Calculated properties

Task: estimate the r2SCAN+rVV10 with HSE06 band edges result for the Si(Te) defect in CdMg3Te4 (space group P-43m) (ordered alloy) (remark: such peaks were too low in GaN).
Answer: emission maximum assuming radiative hole capture by a center of charge -1 0.96 eV

Task: estimate the r2SCAN meta-GGA result for one impact of a neutral 50 eV Ar atom on amorphous SiO2 with 2.1 OSiMe3 and 2.1 OH per nm² (incident along the normal, on a line that passes 1.65 Å from H 1.5 Å above the top and 0.92 Å from O 1.2 Å below the top, slab at 0 K, at the moment of the greatest force on the projectile) (remark: not checked against measurements; one trajectory, not a mean; a learned potential made the glass).
Answer: potential energy with respect to the substrate at rest and the projectile at infinite separation 11.69 eV

Q: What does G0W0@ωB97X-D3(BJ)//ωB97X-D3(BJ) give for gaseous ZrF3 (name: zirconium trifluoride) (remark: not checked against measurements)?
A: The binding energy of occupied level 7, counted from the highest, with levels of like energy grouped is 38.1 eV, the binding energy of occupied level 8, counted from the highest, with levels of like energy grouped is 39.0 eV and the binding energy of occupied level 9, counted from the highest, with levels of like energy grouped is 40.1 eV.

Task: estimate the HSE06 hybrid DFT result for the Be(Ga) defect in β-gallium sesquioxide (space group C2/m) (charge 0, spin 1/2, on the Ga site with 4 O at a mean 1.84 Å, about Cs symmetry, nucleus: O with 1 Be at 1.98 Å and 2 Ga at 2.09 Å, with the most spin).
Answer: principal component of A(¹⁷O) with the smallest absolute value 81.5 MHz, oxygen-17 hyperfine interaction tensor eigenvalue with the middle absolute value 82.5 MHz, largest-magnitude principal value of the ¹⁷O hyperfine tensor -319 MHz and core-polarization contribution to the ¹⁷O isotropic hyperfine coupling constant 115 MHz

Q: What does r2SCAN+rVV10 give for the Ar(i) defect in rock-salt lead monoselenide (space group Fm-3m)?
A: The net atomic charge of Ar from Bader analysis, defect charge state 0 is -0.11 e.

Q: What does r2SCAN meta-GGA give for an O atom (bonded to 3 In and 1 Ga; 2.69 Å from the defect) at an O vacancy (charge 0; the missing O was bonded to 1 In, 2 Ga and 1 Zn; nearest metals In at 1.6 Å, Ga at 1.6 Å, Ga at 2.7 Å, Zn at 3.1 Å and Ga at 3.2 Å) in a-InGaZnO (In:Ga:Zn = 3:2:1) (remark: not checked against measurements; a learned potential made the glass; the structure isn't a minimum in HSE06; with the core hole its sign may differ)?
A: The initial-state chemical shift of the O 1s binding energy from its mean in the defect-free film is 0.39 eV and the O 1s BE shift (initial state only, same atom, defective minus pristine) is -0.15 eV.

Q: What does r2SCAN meta-GGA give for I trapped at a vacancy of C in TaC (space group Fm-3m) (I next to 6 Ta and 12 C)?
A: The d_min(I-Ta) is 2.59 Å, the d_min(I-C) is 3.16 Å and the distance from I to the nearest ideal C lattice site (vacant) is 0.00 Å.

Task: estimate the r2SCAN-D4//ωB97X-D3(BJ) result for the ligand-exchange pathway from TaH2(CH3)Cl2 + BH3 to TaH3Cl2 + BH2CH3 in the gas phase (remark: not checked against measurements).
Answer: ΔHr(T = 298 K) -10.8 kJ mol⁻¹

Q: What does optB88-vdW//rev-vdW-DF2 give for MoOF4 on CH3/Mo(110) at a precoverage of 7.1 CH3/nm² (supercell area of 1.12 nm²) (remark: the same calculation in rev-vdW-DF2 missed its lab check on clean surfaces; the layer rearranges into a higher form than its reference, and a lower one may exist)?
A: The adsorption energy (negative values indicate binding) is -1.89 eV.

Q: What does r2SCAN meta-GGA give for mode I cleavage on (110) in BeTe (beryllium telluride) (space group F-43m) (separated between two adjacent mixed Be–Te layers, originally 2.00 Å apart)?
A: The dangling-bond density of the as-cut surface is 8.8 per nm² and the longitudinal elastic constant normal to the plane is 122 GPa.

Task: estimate the harmonic transition-state theory on r2SCAN+rVV10//rev-vdW-DF2 result for the surface reaction WOF(a) → WF(a) + O(a) on the Si termination of tetragonal WSi2(112) in the presence of 9.6 preadsorbed O atoms per nm² (supercell area of 1.24 nm²) (remark: the same calculation in rev-vdW-DF2 missed its lab check on clean surfaces' barriers; the surface itself rearranges; the layer rearranges into a lower form than its reference; an adsorbed state may be short-lived; the layer has a lower arrangement that the search missed; the barrier may be too high, as the path starts above the reactants' lowest state; the saddle has no imaginary mode on a rigid slab; the layer rearranges into a higher form than its reference, and a lower one may exist; the search may have missed a lower arrangement of the layer; may include a further rebuilding of the surface; the barrier may be too low, as DFT didn't follow the whole path).
Answer: log10 of the reverse rate constant in s⁻¹ at 300 °C, per site at unit coverages -7.7

Task: estimate the rev-vdW-DF2//r2SCAN+rVV10 result for the reaction C2H5* → H* + C2H4(g) (β-hydride elimination; the group's β H atom goes to a surface As atom that is three or more bonds from its site) at two bonded surface atoms (In-C2H5 and bare As) on otherwise clean InAs(110) surface (1.57 nm² supercell) (remark: not checked against measurements; the initial surface has a lower form).
Answer: ΔE to the non-interacting products (reaction energy) 0.87 eV and ΔE_rxn (adsorbed products, before desorption) 0.48 eV

Task: estimate the PBEsol ΔSCF on r2SCAN+rVV10 geometries result for a Si atom (in C4H12NSi; bonded to N and 2 C, and to O of the surface) of reacted SiMe3(NMe2) (split into C4H12NSi (on Al and O) and CH3 (on Al)) on bare, unpassivated amorphous Al2O3 (surface concentration Γ = 0.90 nm⁻²) (remark: its lab check passed, but had no case like this; one small patch, and a learned potential made the glass; other products may be lower).
Answer: binding energy Eb of the silicon 2p3/2 level with respect to the vacuum level of the surface without adsorbates (calibrated to one measured line) 107.28 eV

Q: What does r2SCAN meta-GGA give for B_Si + H near the SiO2/Si(001) interface (at a depth of 7.8 Å in the Si from interface 1) (remark: one site in one model; one charge is only metastable; the passivant doesn't stay bonded at the defect; the same calculation in HSE06 missed its lab check)?
A: The Fermi energy relative to the Si VBM at which charge states -1 and -2 are equally stable is 1.32 eV.

Task: estimate the r2SCAN on HSE06 geometries result for the Sc(Hf)-H(i) complex in HfZrO4 (hafnium zirconate) (space group Pc) (polar orthorhombic phase, Hf and Zr in alternate (001) planes, charge -1, spin 1/2, about C1 symmetry, nucleus: Hf with 7 O at 2.04 to 2.28 Å and 1 H at 2.42 Å, 3.36 Å from the atom with the most spin) (remark: hardly checked against measurements for such a metal; this charge is never the stable one; the isotropic part lacks core polarization).
Answer: Hf-177 isotropic HFCC -14.1 MHz and dipolar ¹⁷⁷Hf hyperfine coupling constant T (A∥ = a_iso + 2T) 1.08 MHz

Task: estimate the RPBE on r2SCAN geometries result for K on Al's site in AuAl2 (space group Fm-3m) (remark: not checked against measurements; may not be converged with the cell's size).
Answer: defect formation energy of dissolved K, chemical potentials fixed by bulk K and bulk Al 3.20 eV

Task: estimate the LAK on r2SCAN geometries result for an H atom (neighbours Ga at 1.54 Å (which has 3 O); nearest O at 2.56 and 2.71 Å) at interstitial H (charge -1; as H on metal; nearest metals Ga at 1.5 Å, Ga at 2.7 Å, Ga at 2.8 Å, Ga at 3.2 Å and Zn at 3.4 Å) in gallium zinc oxide (amorphous, 5 Ga per 1 Zn) (remark: such values missed their lab check, which had only other elements; a learned potential made the glass; usually not the lowest form at this charge).
Answer: nuclear quadrupole coupling constant C_Q of ²H 0.082 MHz and electric field gradient asymmetry parameter 0.03

Q: What does LAK + defect scattering theory give for N at a vacancy of Au near Au on Al's site in AlAu (space group P2_1/m) (replacing one 2e Al atom whose nearest neighbor is Au at 2.59 Å, cell with β = 92°) (remark: not checked against measurements; may depend on the cell's size; probably only metastable against splitting into two defects)?
A: The Δρ0,avg/c in the dilute limit is 34.4 μΩ cm per at.%.

Q: What does r2SCAN meta-GGA give for a Ga atom (bonded to 5 O; 3.50 Å from the defect) at interstitial H (charge -1; as H on metal; nearest metals Ga at 1.8 Å, In at 2.1 Å, In at 2.4 Å, In at 3.3 Å and Ga at 3.5 Å) in indium gallium oxide (amorphous, 1 In per 2 Ga) (remark: such values missed their lab check; a learned potential made the glass; usually not the lowest form at this charge; includes a lasting rearrangement of the glass)?
A: The quadrupole interaction constant C_Q of the ⁷¹Ga nucleus is 14.8 MHz and the electric field gradient asymmetry parameter is 0.33.

Q: What does DD-PBE0 on HSE06 geometries give for the Si(N)-Ti(Si) complex in β-trisilicon tetranitride (charge +2, spin 3/2, on the N site with 3 Si at a mean 1.74 Å, about Cs symmetry, nucleus: Si with 3 N at 1.73 to 1.76 Å, 2.56 Å from the atom with the most spin, mean of 2 alike) (remark: the ground state is unsure)?
A: The N↑ − N↓ in the atom's Voronoi cell is 0.171 electrons.

Q: What does HSE06 hybrid DFT give for the Sn(Ga)-Zn(Ga) complex in InGaZnO4 (indium gallium zinc oxide) (space group P2/m) (Ga and Zn ordered in rows, charge +1, spin 1/2, about C1 symmetry, nucleus: Zn with 4 O at 1.93 to 1.97 Å, 2.54 Å from the atom with the most spin) (remark: the isotropic part lacks core polarization)?
A: The ⁶⁷Zn HFC tensor eigenvalue of least magnitude is -12.8 MHz, the ⁶⁷Zn principal hyperfine coupling constant (intermediate in magnitude) is -18.6 MHz and the largest-magnitude principal value of the ⁶⁷Zn hyperfine tensor is -19.9 MHz.

Task: estimate the HSE06 hybrid DFT result for W on Si's site near the interface of pseudomorphic Si0.75Ge0.25 on Si(001) (2.1 Å inside the Si0.75Ge0.25 layer from interface no. 1, 4-fold Si coordination) (remark: one site in one model; this method missed its lab check).
Answer: 183W isotropic hyperfine interaction at the main spin-bearing atom, charge state -1 -29.4 MHz

Task: estimate the RPBE//r2SCAN+rVV10 result for the etch step (*GeH)(*Si)2SiH + HCl(g) → (*Si)2SiHCl + *GeH2 (HCl breaking the Si-Ge dimer bond) on (2×1) Si0.5Ge0.5(100) with one hydrogen atom chemisorbed on each atom of the surface dimers (attack on the 2.46 Å bond of Si, initial distances to H, Si, Si and Ge of 1.49, 2.35, 2.36 and 2.46 Å respectively, 1.22 nm² slab cell) (remark: not checked against measurements; one random arrangement of the alloy).
Answer: E_ads = E(surface + reactant) − E(surface) − E(reactant) 0.09 eV and reaction energy ΔEr (product relative to isolated reactants) -0.37 eV

Task: estimate the DFT (PBEsol) result for the band of the symmetric C-H stretch of CH3 bonded to Si (3 modes per cell) at the reacting site after the step O-H* + SiMe3(NMe2) → O-SiMe3* + HNMe2 on hydroxylated m-ZrO2(001) surface at a bridging OH coverage of 7.5 nm⁻² (1.1 nm² surface cell) (remark: the product may have lower forms).
Answer: mean internuclear distance r of the bonds taking part in the stretch 1.104 Å

Q: What does binary-encounter-Bethe (BEB) theory on Hartree-Fock orbitals with an ωB97M-V threshold give for gaseous SnCl2Br2 (name: dibromodichlorotin) (remark: this method missed its lab check)?
A: The peak electron-impact total ionization cross section (TICS) is 16.3 Å².

Q: What does HSE06 on r2SCAN geometries give for an In atom (bonded to 5 O; 2.66 Å from the defect) at interstitial H (charge +1; as a hydroxyl; nearest metals Zn at 2.3 Å, In at 2.6 Å, In at 2.7 Å, In at 2.8 Å and In at 3.0 Å) in indium zinc oxide (amorphous, 2 In per 1 Zn) (remark: such values missed their lab check, which had only other elements; a learned potential made the glass; the sign means little, as η is near 1)?
A: The ¹¹⁵In C_Q is 221 MHz.

Q: What does r2SCAN meta-GGA give for C at a vacancy trap on the Rh sublattice of RhSi (rhodium monosilicide) (space group Pnma) (C with 4 Si and 1 Rh neighbors, host Si shifted off the regular lattice positions)?
A: The energy quantum of the softest of the three localised carbon vibrations with the host held fixed is 57 meV, the energy quantum of the second-highest of the three localised carbon vibrations with the host held fixed is 81 meV and the ħω_max of the three C modes (fixed host) is 99 meV.

Q: What does PBE0-D3(BJ)//ωB97X-D3(BJ) give for the reactant complex of the gas-phase abstraction ScCl3 + GeH3 → ScCl2 + GeH3Cl (doublet) (remark: not checked against measurements)?
A: The ΔH(298 K) relative to separated reactants is -51.8 kJ mol⁻¹.

Q: What does PBEsol on HSE06 geometries give for the Ga(Si)-Se(Si) complex in c-elemental silicon (charge 0, spin 1/2, about C3v symmetry, nucleus: Ga with 3 Si at 2.38 Å and 1 Se at 2.63 Å, part of the defect, 4.11 Å from the atom with the most spin) (remark: probably depends on the cell's size; the isotropic part lacks core polarization)?
A: The A_iso(⁶⁹Ga) is 8.85 MHz and the dipolar hyperfine coupling T(⁶⁹Ga) (A∥ = A_iso + 2T) is 5.92 MHz.

Q: What does RPBE on rescaled rev-vdW-DF2 geometries give for Rh in place of one Ti atom 5.1 Å below the Si/Ti-terminated Ti5Si3(0001) surface (remark: the same calculation in rev-vdW-DF2 missed its lab check on pure metals)?
A: The reaction energy ΔE for host + Rh(s) → Rh-substituted host + Ti(s) is 0.36 eV.

Task: estimate the HSE06 hybrid DFT result for the La(Ca)-V(F) complex in CaF2 (calcium difluoride) (space group Fm-3m) (ground-state configuration in each charge state) (remark: the supercell may bias an open shell's anisotropy; not checked against measurements).
Answer: thermodynamic transition level ε(+1/0) relative to the valence band maximum at a hydrostatic volumetric strain of -1.5% 7.711 eV, thermodynamic transition level ε(+1/0) relative to the valence band maximum at a hydrostatic volumetric strain of +1.5% 7.655 eV, (+1/0) transition level above the valence band maximum under -2% biaxial (001) in-plane strain, for the lowest-energy orientation 7.676 eV, (+1/0) transition level above the valence band maximum under +2% biaxial (001) in-plane strain, for the lowest-energy orientation 7.516 eV, Fermi level above EV at which the stable charge state changes between +1 and 0, for the lowest-energy defect orientation at -1% strain under uniaxial stress along [110] 7.685 eV and Fermi level above EV at which the stable charge state changes between +1 and 0, for the lowest-energy defect orientation at +1% strain under uniaxial stress along [110] 7.663 eV

Task: estimate the detailed balance with unit sticking on rev-vdW-DF2 result for CHCCHCCF2 on Al/Cu-terminated θ-CuAl2(101) (remark: this method missed its lab check on binding energies).
Answer: log10 of the rate constant for desorption in s⁻¹ at 200 °C -12.4, log10 of the rate constant for desorption in s⁻¹ at 300 °C -6.7 and log10 of the rate constant for desorption in s⁻¹ at 400 °C -2.8